Calculated properties

crystal  space group  case  method  result
digallium pentatelluride (Ga2Te5)  C2/m  temperature: 600, bands: hse06, carriers: holes, doping: 19  AMSET without the carriers' screening of phonons (r²SCAN's bands fitted to HSE06's, with spin-orbit coupling)  p-type carrier mobility at 600 K computed with AMSET 21 cm2/V·s; hole mobility μh at 600 K along the second-highest-mobility axis (AMSET) 19 cm2/V·s; relative contribution of polar optical phonons to hole scattering in the pure crystal at 600 K 91 %; polar optical phonon scattering rate of holes in the pure crystal at 600 K 149.6 per ps; AMSET-calculated mobility at 600 K for a hole concentration of 10¹⁹ cm⁻³ 19 cm2/V·s; electrical conductivity σ computed with AMSET for 10¹⁹ cm⁻³ hole doping at 600 K 30 S/cm
stannite-type Cu2CdSiTe4  -  temperature: 600, bands: hse06, carriers: holes, doping: 19  AMSET without the carriers' screening of phonons (r²SCAN's bands fitted to HSE06's, with spin-orbit coupling)  p-type carrier mobility at 600 K computed with AMSET 84 cm2/V·s; hole mobility μh at 600 K along the second-highest-mobility axis (AMSET) 78 cm2/V·s; relative contribution of polar optical phonons to hole scattering in the pure crystal at 600 K 91 %; polar optical phonon scattering rate of holes in the pure crystal at 600 K 41.2 per ps; AMSET-calculated mobility at 600 K for a hole concentration of 10¹⁹ cm⁻³ 62 cm2/V·s; electrical conductivity σ computed with AMSET for 10¹⁹ cm⁻³ hole doping at 600 K 100 S/cm
CdTe2  Pa-3  temperature: 600, bands: hse06, carriers: holes, doping: 19  AMSET without the carriers' screening of phonons (r²SCAN's bands fitted to HSE06's, with spin-orbit coupling)  p-type carrier mobility at 600 K computed with AMSET 35 cm2/V·s; hole mobility μh at 600 K along the second-highest-mobility axis (AMSET) 35 cm2/V·s; relative contribution of polar optical phonons to hole scattering in the pure crystal at 600 K 95 %; polar optical phonon scattering rate of holes in the pure crystal at 600 K 114.8 per ps; AMSET-calculated mobility at 600 K for a hole concentration of 10¹⁹ cm⁻³ 33 cm2/V·s; electrical conductivity σ computed with AMSET for 10¹⁹ cm⁻³ hole doping at 600 K 53 S/cm
GaGe2SbTe6  P-31c  -  AMSET without the carriers' screening of phonons (r²SCAN's bands fitted to HSE06's, with spin-orbit coupling)  p-type carrier mobility at 600 K computed with AMSET 12 cm2/V·s; S (AMSET, p = 10¹⁹ cm⁻³, T = 600 K) 514 μV K⁻¹; hole mobility μh at 600 K along the second-highest-mobility axis (AMSET) 13 cm2/V·s; polar optical phonon scattering rate of holes in the pure crystal at 600 K 137.7 per ps; relative contribution of polar optical phonons to hole scattering in the pure crystal at 600 K 86 %; p-type power factor anisotropy at 600 K (AMSET, best-axis peak over worst-axis value at the same doping) 1.8
LiCu2TaTe4  P-42m  temperature: 600, bands: hse06, carriers: holes, doping: 19  AMSET without the carriers' screening of phonons (r²SCAN's bands fitted to HSE06's, with spin-orbit coupling)  p-type carrier mobility at 600 K computed with AMSET 64 cm2/V·s; hole mobility μh at 600 K along the second-highest-mobility axis (AMSET) 93 cm2/V·s; relative contribution of polar optical phonons to hole scattering in the pure crystal at 600 K 83 %; polar optical phonon scattering rate of holes in the pure crystal at 600 K 41.4 per ps; AMSET-calculated mobility at 600 K for a hole concentration of 10¹⁹ cm⁻³ 38 cm2/V·s; electrical conductivity σ computed with AMSET for 10¹⁹ cm⁻³ hole doping at 600 K 61 S/cm
Sr2MgBi2  Cmc2_1  temperature: 600, bands: hse06, carriers: holes, doping: 19  AMSET without the carriers' screening of phonons (r²SCAN's bands fitted to HSE06's, with spin-orbit coupling)  p-type carrier mobility at 600 K computed with AMSET 30 cm2/V·s; hole mobility μh at 600 K along the second-highest-mobility axis (AMSET) 28 cm2/V·s; relative contribution of polar optical phonons to hole scattering in the pure crystal at 600 K 94 %; polar optical phonon scattering rate of holes in the pure crystal at 600 K 125.3 per ps; AMSET-calculated mobility at 600 K for a hole concentration of 10¹⁹ cm⁻³ 27 cm2/V·s; electrical conductivity σ computed with AMSET for 10¹⁹ cm⁻³ hole doping at 600 K 43 S/cm
Ba2CeThAs4  Imma  temperature: 600, bands: hse06, carriers: holes, doping: 19  AMSET without the carriers' screening of phonons (r²SCAN's bands fitted to HSE06's, with spin-orbit coupling)  p-type carrier mobility at 600 K computed with AMSET 17 cm2/V·s; hole mobility μh at 600 K along the second-highest-mobility axis (AMSET) 20 cm2/V·s; relative contribution of polar optical phonons to hole scattering in the pure crystal at 600 K 96 %; polar optical phonon scattering rate of holes in the pure crystal at 600 K 141.2 per ps; AMSET-calculated mobility at 600 K for a hole concentration of 10¹⁹ cm⁻³ 16 cm2/V·s; electrical conductivity σ computed with AMSET for 10¹⁹ cm⁻³ hole doping at 600 K 25 S/cm
Ge8Se7S  P-1  -  AMSET without the carriers' screening of phonons (r²SCAN's bands fitted to HSE06's, with spin-orbit coupling)  p-type carrier mobility at 600 K computed with AMSET 15 cm2/V·s; (S²σ)_max for hole doping (AMSET, T = 600 K) 14.4 μW/(cm K²); S (AMSET, p = 10¹⁹ cm⁻³, T = 600 K) 431 μV K⁻¹; peak p-type ZT at 600 K with an assumed lattice thermal conductivity 0.60; hole mobility μh at 600 K along the second-highest-mobility axis (AMSET) 13 cm2/V·s; polar optical phonon scattering rate of holes in the pure crystal at 600 K 106.3 per ps
Mo3Sb5Te2  I4/mmm  temperature: 600, bands: hse06, carriers: holes, doping: 19  AMSET without the carriers' screening of phonons (r²SCAN's bands fitted to HSE06's, with spin-orbit coupling)  p-type carrier mobility at 600 K computed with AMSET 34 cm2/V·s; hole mobility μh at 600 K along the second-highest-mobility axis (AMSET) 29 cm2/V·s; relative contribution of polar optical phonons to hole scattering in the pure crystal at 600 K 99 %; polar optical phonon scattering rate of holes in the pure crystal at 600 K 47.7 per ps; AMSET-calculated mobility at 600 K for a hole concentration of 10¹⁹ cm⁻³ 30 cm2/V·s; electrical conductivity σ computed with AMSET for 10¹⁹ cm⁻³ hole doping at 600 K 48 S/cm
Mg4HgCd2ZnSb16  P1  -  AMSET without the carriers' screening of phonons (r²SCAN's bands fitted to HSE06's, with spin-orbit coupling)  p-type carrier mobility at 600 K computed with AMSET 59 cm2/V·s; (S²σ)_max for hole doping (AMSET, T = 600 K) 13.1 μW/(cm K²); S (AMSET, p = 10¹⁹ cm⁻³, T = 600 K) 336 μV K⁻¹; peak p-type ZT at 600 K with an assumed lattice thermal conductivity 0.62; hole mobility μh at 600 K along the second-highest-mobility axis (AMSET) 21 cm2/V·s; polar optical phonon scattering rate of holes in the pure crystal at 600 K 57.0 per ps
InS  Pnnm  temperature: 600, bands: hse06, carriers: holes, doping: 19  AMSET without the carriers' screening of phonons (r²SCAN's bands fitted to HSE06's, with spin-orbit coupling)  p-type carrier mobility at 600 K computed with AMSET 15 cm2/V·s; hole mobility μh at 600 K along the second-highest-mobility axis (AMSET) 14 cm2/V·s; relative contribution of polar optical phonons to hole scattering in the pure crystal at 600 K 95 %; polar optical phonon scattering rate of holes in the pure crystal at 600 K 173.6 per ps; AMSET-calculated mobility at 600 K for a hole concentration of 10¹⁹ cm⁻³ 13 cm2/V·s; electrical conductivity σ computed with AMSET for 10¹⁹ cm⁻³ hole doping at 600 K 21 S/cm
Ge2SeS  Pmc2_1  temperature: 600, bands: hse06, carriers: holes, doping: 19  AMSET without the carriers' screening of phonons (r²SCAN's bands fitted to HSE06's, with spin-orbit coupling)  p-type carrier mobility at 600 K computed with AMSET 13 cm2/V·s; hole mobility μh at 600 K along the second-highest-mobility axis (AMSET) 12 cm2/V·s; relative contribution of polar optical phonons to hole scattering in the pure crystal at 600 K 85 %; polar optical phonon scattering rate of holes in the pure crystal at 600 K 129.2 per ps; AMSET-calculated mobility at 600 K for a hole concentration of 10¹⁹ cm⁻³ 12 cm2/V·s; electrical conductivity σ computed with AMSET for 10¹⁹ cm⁻³ hole doping at 600 K 19 S/cm
tungsten ditelluride (WTe2)  P6_3/mmc  temperature: 600, bands: hse06, carriers: holes, doping: 19  AMSET without the carriers' screening of phonons (r²SCAN's bands fitted to HSE06's, with spin-orbit coupling)  p-type carrier mobility at 600 K computed with AMSET 165 cm2/V·s; hole mobility μh at 600 K along the second-highest-mobility axis (AMSET) 194 cm2/V·s; relative contribution of polar optical phonons to hole scattering in the pure crystal at 600 K 81 %; polar optical phonon scattering rate of holes in the pure crystal at 600 K 12.4 per ps; AMSET-calculated mobility at 600 K for a hole concentration of 10¹⁹ cm⁻³ 82 cm2/V·s; electrical conductivity σ computed with AMSET for 10¹⁹ cm⁻³ hole doping at 600 K 131 S/cm
LuCuO3  Pnma  -  AMSET without the carriers' screening of phonons (r²SCAN's bands fitted to HSE06's, with spin-orbit coupling)  p-type carrier mobility at 600 K computed with AMSET 1 cm2/V·s; (S²σ)_max for hole doping (AMSET, T = 600 K) 3.6 μW/(cm K²); S (AMSET, p = 10¹⁹ cm⁻³, T = 600 K) 564 μV K⁻¹; peak p-type ZT at 600 K with an assumed lattice thermal conductivity 0.20; hole mobility μh at 600 K along the second-highest-mobility axis (AMSET) 1 cm2/V·s; polar optical phonon scattering rate of holes in the pure crystal at 600 K 352.4 per ps
Cd2SbAs  P2_1/c  temperature: 600, carriers: holes, doping: 19  AMSET, without screening, in r²SCAN with spin-orbit coupling  p-type carrier mobility at 600 K computed with AMSET 70 cm2/V·s; S (AMSET, p = 10¹⁹ cm⁻³, T = 600 K) 127 μV K⁻¹; (S²σ)_max for hole doping (AMSET, T = 600 K) 20.4 μW/(cm K²)
tetragonal chalcocite (copper(I) sulfide)  -  temperature: 600, bands: hse06, carriers: holes, doping: 19  AMSET without the carriers' screening of phonons (r²SCAN's bands fitted to HSE06's, with spin-orbit coupling)  p-type carrier mobility at 600 K computed with AMSET 10 cm2/V·s; hole mobility μh at 600 K along the second-highest-mobility axis (AMSET) 12 cm2/V·s; relative contribution of polar optical phonons to hole scattering in the pure crystal at 600 K 87 %; polar optical phonon scattering rate of holes in the pure crystal at 600 K 68.4 per ps; AMSET-calculated mobility at 600 K for a hole concentration of 10¹⁹ cm⁻³ 8 cm2/V·s; electrical conductivity σ computed with AMSET for 10¹⁹ cm⁻³ hole doping at 600 K 13 S/cm